Computed values

With HISS+SOC, we obtain for P at the C position (next to 6 Ta) in monoclinic C₅MoTa₂Zr₂ in Cm, no. 8 (1 in 15) a mean density of states in a window of roughly ±0.4 eV centred on E_F of 0.266 states/eV per atom.